With r2SCAN+rVV10, we obtain for Pb₃SnS₈ [R3̄, #148] an E_f of -0.41 eV/atom.

With HSE06+D3(BJ), we obtain for Au₃SF₂ [Immm, #71] a min. optical phonon freq. at Γ (imag. as negative) of -82.79 cm⁻¹.

Calculations on SrHfO₃ (strontium hafnate) [Cmcm, #63] (under biaxial strain of +3% in the (001) plane, other dimensions fixed) with HSE06+BSE yield a binding energy E_bind of the lowest momentum-direct exciton of 0.464 eV and a refractive index at λ = 589 nm from the Bethe–Salpeter equation of 2.098.

Calculations on Mo₃W₄Nb₂ [P3̄m1, #164] with PET-OMAD-S (machine-learned potential) yield a polycrystalline shear modulus in the Voigt-Reuss-Hill approximation of 91.83 GPa, an isotropic Young's modulus in the Voigt–Reuss–Hill (VRH) scheme of 245.5 GPa, an elastic constant C11 of 369.3 GPa, an elastic constant C12 of 188.4 GPa, an elastic constant C13 of 194.2 GPa and an elastic constant C33 of 363.9 GPa.

Calculations on Lu₄O [Pm3̄m, #221] with OFR2 yield a cell volume per atom of 21.4 Å³ per atom.

With DFT-r2SCAN, we obtain for Al₄HgZn₃Sr₂ [Amm2, #38] an avg. distance from Hg to its 5 NNs of 2.741 Å.

With DFT-PBEsol, we obtain for PdSrP [P6₃/mmc, #194] a min. optical phonon freq. at Γ (imag. as negative) of 74.47 cm⁻¹.

With PBEsol+SOC, we obtain for Gd3CuO6 [P-1] a maximum local spin moment of 6.728 μB and a highest atom-resolved orbital moment mL in absolute value of 0.017 μB.